At the RPBE level, Ga$_{2}$AgMg$_{5}$ (Pbam, #55) shows a ΔE_Cl (RPBE) of -1.754 eV.
At the RPBE level, the Hf$_{3}$Ge$_{2}$(001) surface (P4/mbm, #127) (slab: large) shows a ΔE_Cl (RPBE) of -2.92 eV.
At the RPBE level, the Ba$_{2}$O(001) surface (P4/nmm, #129) shows a ΔE_Cl (RPBE) of -2.46 eV.
At the RPBE level, the (001) surface of LaMn2Ge2 (I4/mmm) (slab: large) shows a ΔE_Cl (RPBE) of -2.48 eV.
According to RPBE, Ti$_{3}$C$_{2}$N (Immm, #71) has a ΔE_Cl (RPBE) of -0.58 eV, an E$_{ads}$ of OH (RPBE) of 0.03 eV and a RPBE adsorption energy of Cl relative to that of OH of -0.615 eV.
According to RPBE, the Al$_{2}$CaSi$_{2}$(10-11) surface (P-3m1, #164) has a ΔE_Cl (RPBE) of -1.282 eV.
According to RPBE, the Cu$_{2}$PdTi$_{2}$(110) surface (P4/nmm, #129) has a ΔE_Cl (RPBE) of -1.989 eV, an E$_{ads}$ of OH (RPBE) of -1.66 eV and a RPBE adsorption energy of Cl relative to that of OH of -0.33 eV.
At the RPBE level, the ordered Zr$_{0.5}$Ti$_{0.5}$Zn(001) surface (P4/mmm, #123) shows a ΔE_Cl (RPBE) of -2.74 eV.